DFT results

According to PET-MAD-S 1.6 (machine-learned potential), Mg$_{3}$As$_{2}$P$_{4}$ (P$\bar{4}$3m, #215) has a V/N of 22.0 Å³/atom.
According to DFT (PBE), the hafnium titanium tin oxide HfTi$_{2}$SnO$_{8}$ (Imm2, #44) has a V/N of 11.7 Å³/atom.